First-principles data

Q: What does DFT-r2SCAN give for MgTl2SiS4 in I-42m?
A: The hole mass (harmonic mean over directions) is 0.720 m_e.

Task: estimate the PBEsol+SOC result for VRbN2 in Fd-3m (remark: doubtful).
Answer: hole mass (harmonic mean over directions) 0.256 m_e

Q: What does MS0 give for NbTaF8 in Cmmm (remark: doubtful: the gap is so narrow that the bands may be inverted)?
A: The hole mass (harmonic mean over directions) is 6.239 m_e.

Q: What does r2SCAN+D4 give for ThCaIBr5 in P1 (remark: doubtful)?
A: The hole mass (harmonic mean over directions) is 3.604 m_e.

Task: estimate the DFT-r2SCAN result for Sc3Rb3Te4Se2 in C2/m.
Answer: hole mass (harmonic mean over directions) 0.364 m_e, highest zone-centre vibration of the computed cell 248.4 cm⁻¹ and energy of mixing from RbScTe2 and RbScSe2 in the R-3m structure 14.48 meV/atom

Q: What does r2SCAN+D3(BJ)-ATM give for BeBaGeO4 in Cm (remark: doubtful)?
A: The hole mass (harmonic mean over directions) is 2.156 m_e.

Q: What does N12 give for ZnCaSbH in R-3m?
A: The hole mass (harmonic mean over directions) is 0.162 m_e.

Task: estimate the r2SCAN+rVV10 result for SbAsO4 in I41/a.
Answer: hole mass (harmonic mean over directions) 1.070 m_e